Calculated properties

Task: estimate the perturbation theory (r2SCAN) result for AgHg2AlTe4 (I-4) (temperature: 300, bands: hse06, carriers: electrons, doping: 19).
Answer: ion-clamped dielectric constant passed to AMSET 10.8

Task: estimate the DFT (r2SCAN) result for gamma′-TaCo3.
Answer: heat of formation -0.08 eV per atom

Q: What does hybrid DFT (HSE06) give for V2Ir2Ge9 (Imm2)?
A: The heat of formation is -0.22 eV per atom.

Q: What does DFT (r2SCAN) give for CsIn(TeO3)BrCl (P21/c) (temperature: 300)?
A: The phonon thermal conductivity along the c axis at 300 K from r2SCAN Boltzmann transport calculations is 0.32 W/m-K.

Task: estimate the r2SCAN+rVV10 result for Mg4HgCd2ZnSb16 (P1).
Answer: net magnetization 0.00 Bohr magnetons per atom

Q: What does DFT (r2SCAN) give for Sc4Tc3Ni (Im-3m) (spin-orbit: if heavy)?
A: The Allen-Dynes logarithmic average frequency ω_ln (r2SCAN, any SOC correction included) is 10.6 meV, the London magnetic penetration depth of the defect-free crystal (r2SCAN plus any SOC correction) is 49 nm, the coherence length ξ of the defect-free superconductor from r2SCAN, with any correction for spin-orbit interaction is 16 nm, the relative spread of the superconducting gap over the Fermi surface (r2SCAN, with any SOC correction) is 79 %, the λ_ep⟨(ħω)²⟩ in r²SCAN, including any correction for spin–orbit coupling is 250 meV² and the J_d (clean limit) is 258 MA/cm².

Task: estimate the DFT (r2SCAN) result for YB (R-3m).
Answer: relative spread of the superconducting gap over the Fermi surface (r2SCAN, with any SOC correction) 88 %, London magnetic penetration depth of the defect-free crystal (r2SCAN plus any SOC correction) 61 nm, coherence length ξ of the defect-free superconductor from r2SCAN, with any correction for spin-orbit interaction 68 nm, λ_ep⟨(ħω)²⟩ in r²SCAN, including any correction for spin–orbit coupling 552 meV² and Allen-Dynes logarithmic average frequency ω_ln (r2SCAN, any SOC correction included) 19.8 meV

Task: estimate the vdW-DF-cx result for ThTeSe2 (P21/m).
Answer: volume 29.8 Å^3/atom

Q: What does DFT (r2SCAN) give for Cu3NiPd2O6 (Pmna)?
A: The mass density is 6.97 g/cm^3 and the cohesive energy E_c is 4.25 eV per atom.

Q: What does Boltzmann equation in PET-OMat, on a structure that the potential relaxed and DFT didn't give for SnVBO4 (Pnma) (temperature: 300)?
A: The average lattice thermal conductivity at 300 K from the Boltzmann transport equation with a machine-learned potential is 5.15 W/m-K, the highest principal lattice thermal conductivity at 300 K from the Peierls–Boltzmann equation with a machine-learned force field is 5.95 W/m-K, the smallest principal value of the MLIP-based BTE lattice thermal conductivity tensor at 300 K is 4.74 W/m-K, the ratio of maximum to minimum directional lattice thermal conductivity at 300 K from the Boltzmann transport equation with a machine learning interatomic potential is 1.25, the mean lattice contribution to the thermal conductivity at 300 K with all elements monoisotopic (Boltzmann equation, machine-learnt potential) is 5.22 W/m-K and the mode-averaged relative phonon linewidth ⟨Γ/ω⟩ (MLFF + BTE, 300 K) is 1.75 %.

Q: What does r2SCAN+rVV10, from the optical spectrum give for PrYTe2 (R-3m)?
A: The ħω_p (Drude) is 5.09 eV.

Q: What does phonons at Γ and the response to a field (r2SCAN+rVV10) give for InGaTe2 (Cm)?
A: The DC dielectric constant specified in the AMSET settings is 11.5 and the effective polar-optical-phonon (POP) energy is 20 meV.